PBE gives PaTc (Pm-3m) a crystal density of 13.43 g/cm^3, an atomization energy per atom of 7.07 eV atom⁻¹ and a density of states at the Fermi level of 1.33 per eV per atom.
Experiment gives BaTa2O6 (hexagonal, P6/mmm) a density of 7.65 g/cm³ (experimental density). r²SCAN predicts that barium metatantalate (BaTa2O6) (Amm2) has a crystal density of 7.46 g/cm^3, an energy above the lowest-energy combination of other phases of 25 meV/atom and an atomization energy per atom of 7.12 eV atom⁻¹.
PBE gives AcPt2Pb2 (I4/mmm) a crystal density of 13.16 g/cm^3, an energy above the lowest-energy combination of other phases of 39 meV/atom, an atomization energy per atom of 4.69 eV atom⁻¹ and a density of states at the Fermi level of 0.60 per eV per atom.
r²SCAN predicts that Li2RaBaH6 (Fm-3m) has a crystal density of 4.76 g/cm^3, an energy above the lowest-energy combination of other phases of 3 meV/atom and an atomization energy per atom of 2.66 eV atom⁻¹.
r²SCAN gives NaVN2 (R-3m) a crystal density of 4.16 g/cm^3, an energy above the lowest-energy combination of other phases of 172 meV/atom, an atomization energy per atom of 4.57 eV atom⁻¹ and a density of states at the Fermi level of 0.01 per eV per atom.
r²SCAN+rVV10 gives NbO2Br (P21/m) a crystal density of 4.91 g/cm^3, an energy above the lowest-energy combination of other phases of -11 meV/atom and an atomization energy per atom of 5.86 eV atom⁻¹.
r²SCAN gives LaIrInGe2 (P4/nmm) a crystal density of 9.12 g/cm^3, an energy above the lowest-energy combination of other phases of 31 meV/atom, an atomization energy per atom of 4.96 eV atom⁻¹ and a density of states at the Fermi level of 0.30 per eV per atom.
r²SCAN+rVV10 gives Ir2TlP2 (I4/mmm) a crystal density of 10.91 g/cm^3, an energy above the lowest-energy combination of other phases of 113 meV/atom, an atomization energy per atom of 5.33 eV atom⁻¹ and a density of states at the Fermi level of 0.18 per eV per atom.
r²SCAN predicts that ZnGeF6 (R-3) has a crystal density of 4.44 g/cm^3, an energy above the lowest-energy combination of other phases of -102 meV/atom and an atomization energy per atom of 3.98 eV atom⁻¹.
r²SCAN predicts that Na3BaLaO4 (C2/m) has a crystal density of 4.33 g/cm^3 and an atomization energy per atom of 4.61 eV atom⁻¹.
As measured, Cs3Bi2Cl9 (Pnma) has a density of 3.848 g/cm³ (298 K). r²SCAN+rVV10 predicts that Cs3Bi2Cl9 (R3m) has a crystal density of 4.18 g/cm^3, an energy above the lowest-energy combination of other phases of 7 meV/atom and an atomization energy per atom of 3.16 eV atom⁻¹.
In experiments on LaN (Fm-3m), the density is 6.9 g/cm³ (X-ray density) and the cohesive energy is 1205 kJ/mol (heats of formation). r²SCAN gives lanthanum nitride (LaN) (I4mm) a crystal density of 6.75 g/cm^3, an energy above the lowest-energy combination of other phases of -201 meV/atom and an atomization energy per atom of 5.89 eV atom⁻¹.
In the lab, Mg2SiO4 (Imma) shows a density of 3.474 g/cm³ (β, 300 K). r²SCAN gives wadsleyite (magnesium orthosilicate) (Imma) a crystal density of 3.47 g/cm^3, an energy above the lowest-energy combination of other phases of 38 meV/atom and an atomization energy per atom of 5.82 eV atom⁻¹.
r²SCAN predicts that Th3Rh2B2C3 (I4/mmm) has a crystal density of 10.42 g/cm^3, an energy above the lowest-energy combination of other phases of 22 meV/atom, an atomization energy per atom of 7.07 eV atom⁻¹ and a density of states at the Fermi level of 0.23 per eV per atom.
r²SCAN predicts that TiNiCu (I4mm) has a crystal density of 7.46 g/cm^3, an energy above the lowest-energy combination of other phases of -23 meV/atom, an atomization energy per atom of 4.72 eV atom⁻¹ and a density of states at the Fermi level of 0.43 per eV per atom.
r²SCAN+rVV10 predicts that PbThF8 (P-1) has a crystal density of 7.15 g/cm^3, an energy above the lowest-energy combination of other phases of 19 meV/atom and an atomization energy per atom of 4.93 eV atom⁻¹.
r²SCAN+rVV10 gives LiUTe2 (P-3m1) a crystal density of 7.20 g/cm^3, an energy above the lowest-energy combination of other phases of 22 meV/atom, an atomization energy per atom of 4.27 eV atom⁻¹ and a density of states at the Fermi level of 0.14 per eV per atom.
r²SCAN predicts that MgRhSb (Pnma) has a crystal density of 7.12 g/cm^3, an atomization energy per atom of 3.75 eV atom⁻¹ and a density of states at the Fermi level of 0.54 per eV per atom.
As measured, CuI (F-43m) has a cohesive energy of 2.65 eV per atom. As measured, CuI (marshite, F-43m) has a density of 5.6 g/cm³ (given as specific gravity). r²SCAN+rVV10 predicts that copper(I) iodide (CuI) (P42/mnm) has a crystal density of 5.83 g/cm^3, an energy above the lowest-energy combination of other phases of 51 meV/atom and an atomization energy per atom of 2.94 eV atom⁻¹.
r²SCAN+rVV10 predicts that Li2ZnGeO4 (I-4) has a crystal density of 4.21 g/cm^3, an energy above the lowest-energy combination of other phases of 15 meV/atom and an atomization energy per atom of 4.61 eV atom⁻¹.
r²SCAN predicts that Mn2RhGe2 (P-6m2) has a crystal density of 7.31 g/cm^3, an atomization energy per atom of 4.23 eV atom⁻¹ and a density of states at the Fermi level of 0.31 per eV per atom.
r²SCAN predicts that Dy3RuPt2Sn3 (P-62m) has a crystal density of 11.59 g/cm^3, an energy above the lowest-energy combination of other phases of -34 meV/atom and a density of states at the Fermi level of 0.54 per eV per atom.
When Y2CdS4 (Fd-3m) is measured, the density is 3.94 g/cm³ (spinel, calculated from X-ray cell). r²SCAN+rVV10 gives spinel Y2CdS4 a crystal density of 3.95 g/cm^3, an energy above the lowest-energy combination of other phases of 6 meV/atom and an atomization energy per atom of 5.14 eV atom⁻¹.
r²SCAN predicts that Li2CaO2 (P-3m1) has a crystal density of 2.75 g/cm^3, an energy above the lowest-energy combination of other phases of 12 meV/atom and an atomization energy per atom of 4.65 eV atom⁻¹.